DFT results

When Hf on C's site in 4H-SiC (P63mc) (on the 2b site with 4 Si neighbours at a mean 1.88 Å, with the pure elements as reservoirs) is calculated with hybrid DFT (HSE06) (remark: a hybrid suits this metal reservoir poorly; not checked against measurements), the defect formation energy of the -1 charge state for E_F at the valence band edge is 12.77 eV.

When Na on Sc's site in ScAl7N8 (Cm) (an ordered alloy, in the growth that favours it most, with chemical potentials relative to the elements of 0 eV for Na and -3.33 eV for Sc) is calculated with r²SCAN with HSE06 band edges (remark: the host itself is unstable; the chemical potentials are unsure; not checked against measurements), the defect formation energy of the -2 charge state for E_F at the valence band edge is 8.04 eV and the formation energy with the Fermi level at midgap is 2.69 eV.

When C on F's site in rutile MgF2 (P42/mnm) (in the growth that favours it most, with chemical potentials relative to the elements of 0 eV for C and -5.76 eV for F) is calculated with r²SCAN with HSE06 band edges (remark: not checked against measurements), the defect formation energy of the +2 charge state for E_F at the valence band edge is -2.54 eV, the defect formation energy of the +1 charge state for E_F at the valence band edge is 1.41 eV, the defect formation energy of the 0 charge state for E_F at the valence band edge is 5.63 eV, the defect formation energy of the -1 charge state for E_F at the valence band edge is 12.87 eV, the defect formation energy of the -2 charge state for E_F at the valence band edge is 22.02 eV and the formation energy with the Fermi level at midgap is 5.63 eV.

We ran r²SCAN with HSE06 band edges on K at an interstitial site in bixbyite indium(III) oxide (Ia-3) (growth conditions chosen to minimise the dopant's formation energy, K chemical potential -1.11 eV referenced to the element) (remark: a lower state may be missing; not checked against measurements) and found that its defect formation energy of the +1 charge state for E_F at the valence band edge is 1.14 eV and its formation energy with the Fermi level at midgap is 2.45 eV.

When Sn on the Ti site in PZT 50/50 (R3m) (dopant-favourable growth limit, (Δμ_Sn, Δμ_Ti) = (-0.8, -5.26) eV with respect to the elements) is calculated with r²SCAN with HSE06 band edges (remark: not checked against measurements), the defect formation energy of the +2 charge state for E_F at the valence band edge is 0.91 eV, the defect formation energy of the +1 charge state for E_F at the valence band edge is -0.08 eV, the defect formation energy of the 0 charge state for E_F at the valence band edge is 0.12 eV and the formation energy with the Fermi level at midgap is 0.12 eV.

We ran r²SCAN with HSE06 band edges on Se on the O site in zirconium dioxide (Pca2_1) (occupying 4a, 3 Zr + 1 O coordination at an average 2.23 Å, most favourable growth limit (Se at -1.51 eV, O at -4.73 eV relative to the elements)) (remark: an unsure finite-size correction; not checked against measurements) and found that its defect formation energy of the +4 charge state for E_F at the valence band edge is -3.56 eV.

When Br on O's site in anatase TiO2 (I41/amd) (in the growth that favours it most, with chemical potentials relative to the elements of -1.27 eV for Br and -3.99 eV for O) is calculated with r²SCAN with HSE06 band edges (remark: an unsure finite-size correction; not checked against measurements), the defect formation energy of the +7 charge state for E_F at the valence band edge is -7.66 eV and the defect formation energy of the +6 charge state for E_F at the valence band edge is -6.37 eV.

When N at an interstitial site in α-aluminum oxide (R-3c) (μ_i = μ_i(pure element) for every species) is calculated with hybrid DFT (HSE06) (remark: a lower state may be missing; the guest may have taken a host atom's site; not checked against measurements), the defect formation energy of the -3 charge state for E_F at the valence band edge is 21.27 eV.

We ran r²SCAN with HSE06 band edges on Fe on the Ge site in ordered Ge0.25Si0.75 (P-4m2) (atomically ordered alloy, growth limit most favourable to defect formation, iron and germanium chemical potentials of -0.84 and 0 eV, respectively, measured from the elements) (remark: not checked against measurements) and found that its defect formation energy of the 0 charge state for E_F at the valence band edge is 3.28 eV, its defect formation energy of the -1 charge state for E_F at the valence band edge is 3.98 eV, its defect formation energy of the -2 charge state for E_F at the valence band edge is 5.15 eV and its formation energy with the Fermi level at midgap is 3.28 eV.

When C at an interstitial site in 2H-tungsten diselenide (P6_3/mmc) (growth conditions chosen to minimise the dopant's formation energy, C chemical potential 0 eV referenced to the element) is calculated with r²SCAN+rVV10 with HSE06 band edges (remark: a lower state may be missing; not checked against measurements), the defect formation energy of the +2 charge state for E_F at the valence band edge is 4.10 eV, the defect formation energy of the +1 charge state for E_F at the valence band edge is 3.51 eV, the defect formation energy of the 0 charge state for E_F at the valence band edge is 3.51 eV, the defect formation energy of the -1 charge state for E_F at the valence band edge is 4.26 eV, the defect formation energy of the -2 charge state for E_F at the valence band edge is 5.36 eV and the formation energy with the Fermi level at midgap is 3.51 eV.

We ran hybrid DFT (HSE06) on In on the Mo site in molybdenite (molybdenum disulphide) (P6_3/mmc) (μ_i = μ_i(pure element) for every species) (remark: a hybrid suits this metal reservoir poorly; not checked against measurements) and found that its defect formation energy of the -2 charge state for E_F at the valence band edge is 6.92 eV.

When P at an interstitial site in tetragonal BTO (P4mm) (growth conditions chosen to minimise the dopant's formation energy, P chemical potential -0.32 eV referenced to the element) is calculated with r²SCAN with HSE06 band edges (remark: the perfect host is probably unstable at 0 K; a lower state may be missing; an unsure finite-size correction; not checked against measurements), the defect formation energy of the +5 charge state for E_F at the valence band edge is -7.60 eV and the formation energy with the Fermi level at midgap is 0.66 eV.

We ran r²SCAN with HSE06 band edges on interstitial C in HfSiO4 (I41/amd) (in the growth that favours it most, with chemical potentials relative to the elements of 0 eV for C) (remark: a lower state may be missing; not checked against measurements) and found that its defect formation energy of the +3 charge state for E_F at the valence band edge is -2.41 eV, its defect formation energy of the +2 charge state for E_F at the valence band edge is 0.41 eV, its defect formation energy of the +1 charge state for E_F at the valence band edge is 4.05 eV, its defect formation energy of the 0 charge state for E_F at the valence band edge is 7.06 eV, its defect formation energy of the -1 charge state for E_F at the valence band edge is 11.13 eV and its defect formation energy of the -2 charge state for E_F at the valence band edge is 15.82 eV.

When B on the Al site in cubic aluminum antimonide (dopant-favourable growth limit, (Δμ_B, Δμ_Al) = (0, -0.48) eV with respect to the elements) is calculated with r²SCAN+rVV10 with HSE06 band edges (remark: not checked against measurements), the defect formation energy of the 0 charge state for E_F at the valence band edge is 1.61 eV, the defect formation energy of the -2 charge state for E_F at the valence band edge is 5.50 eV and the formation energy with the Fermi level at midgap is 1.61 eV.

When B on Te's site in trigonal Te (P3121) (in the growth that favours it most, with chemical potentials relative to the elements of 0 eV for B and 0 eV for Te) is calculated with r²SCAN+rVV10 with HSE06 band edges (remark: an unsure finite-size correction; not checked against measurements), the defect formation energy of the -1 charge state for E_F at the valence band edge is 2.65 eV, the defect formation energy of the -2 charge state for E_F at the valence band edge is 3.36 eV, the defect formation energy of the -3 charge state for E_F at the valence band edge is 3.48 eV and the formation energy with the Fermi level at midgap is 2.34 eV.

When interstitial Li in zinc-blende AlAs (F-43m) (in the growth that favours it most, with chemical potentials relative to the elements of -0.69 eV for Li) is calculated with r²SCAN with HSE06 band edges (remark: a lower state may be missing; not checked against measurements), the defect formation energy of the +1 charge state for E_F at the valence band edge is -0.86 eV and the formation energy with the Fermi level at midgap is 0.19 eV.

When B at an interstitial site in CdI2-type hafnium disulfide (growth conditions chosen to minimise the dopant's formation energy, B chemical potential -0.16 eV referenced to the element) is calculated with r²SCAN+rVV10 with HSE06 band edges + a hydrogenic model with r²SCAN's band mass (remark: a lower state may be missing; not checked against measurements), the defect formation energy of the +2 charge state for E_F at the valence band edge is 0.18 eV, the defect formation energy of the +1 charge state for E_F at the valence band edge is 1.94 eV and the defect formation energy of the 0 charge state for E_F at the valence band edge is 3.77 eV.

We ran hybrid DFT (HSE06) on P on the Be site in α-beryllium oxide (μ_i = μ_i(pure element) for every species) (remark: not checked against measurements) and found that its defect formation energy of the -2 charge state for E_F at the valence band edge is 22.67 eV and its defect formation energy of the -3 charge state for E_F at the valence band edge is 29.72 eV.

We ran r²SCAN+rVV10 with HSE06 band edges on Ni at an interstitial site in tungstenite (tungsten disulfide) (P6_3/mmc) (growth conditions chosen to minimise the dopant's formation energy, Ni chemical potential 0 eV referenced to the element) (remark: a lower state may be missing; not checked against measurements) and found that its defect formation energy of the +1 charge state for E_F at the valence band edge is 0.52 eV, its defect formation energy of the 0 charge state for E_F at the valence band edge is 0.64 eV and its formation energy with the Fermi level at midgap is 0.64 eV.

We ran r²SCAN with HSE06 band edges on Ag on Sn's site in Zn2SnO4 (P4122) (in the growth that favours it most, with chemical potentials relative to the elements of 0 eV for Ag and -3.41 eV for Sn) (remark: an unsure finite-size correction; not checked against measurements) and found that its defect formation energy of the -3 charge state for E_F at the valence band edge is 11.72 eV.

When F at an interstitial site in ordered Hf0.5Zr0.5O2 (P2_1) (ordered structure, atoms exchanged with the bulk elements) is calculated with hybrid DFT (HSE06) (remark: a lower state may be missing; the guest may have taken a host atom's site; not checked against measurements), the defect formation energy of the +3 charge state for E_F at the valence band edge is -3.13 eV, the defect formation energy of the +2 charge state for E_F at the valence band edge is -2.77 eV and the defect formation energy of the +1 charge state for E_F at the valence band edge is -2.23 eV.

When Al at an interstitial site in Bi3SbTe6 (R-3m) (alloy with ordered site occupancies, growth conditions best suited to forming the defect, μ_Al − μ_Al(elemental) = -1.02 eV) is calculated with r²SCAN+rVV10 with HSE06 band edges (remark: a lower state may be missing; not checked against measurements), the defect formation energy of the +3 charge state for E_F at the valence band edge is 0.02 eV, the defect formation energy of the +1 charge state for E_F at the valence band edge is 0.78 eV and the formation energy with the Fermi level at midgap is 1.06 eV.

When Cl on the F site in rhombohedral aluminium fluoride (dopant-favourable growth limit, (Δμ_Cl, Δμ_F) = (-2.37, -5.17) eV with respect to the elements) is calculated with r²SCAN with HSE06 band edges (remark: not checked against measurements), the defect formation energy of the +1 charge state for E_F at the valence band edge is -1.17 eV, the defect formation energy of the 0 charge state for E_F at the valence band edge is 1.27 eV and the formation energy with the Fermi level at midgap is 1.27 eV.

We ran r²SCAN with HSE06 band edges on C on the O site in tetragonal hafnia (dopant-favourable growth limit, (Δμ_C, Δμ_O) = (0, -4.55) eV with respect to the elements) (remark: not checked against measurements) and found that its defect formation energy of the +5 charge state for E_F at the valence band edge is -12.64 eV, its defect formation energy of the +4 charge state for E_F at the valence band edge is -9.48 eV, its defect formation energy of the +3 charge state for E_F at the valence band edge is -6.14 eV, its defect formation energy of the +2 charge state for E_F at the valence band edge is -2.53 eV, its defect formation energy of the +1 charge state for E_F at the valence band edge is 0.26 eV and its defect formation energy of the 0 charge state for E_F at the valence band edge is 3.58 eV.